First-principles data

[r2SCAN+rVV10] nickel-doped Hf0.5Zr0.5O2 in the polar Pca2_1 phase, Ni on 9.38% of cation sites with compensating V_O on 4.69% of O sites, stress-free, one quasi-random Zr15Hf14Ni3O61 cell: mean Z* of Ni = 2.15 e, mean Z* of Hf = 5.16 e, mean Z* of Zr = 5.30 e, mean Z* of O = -2.59 e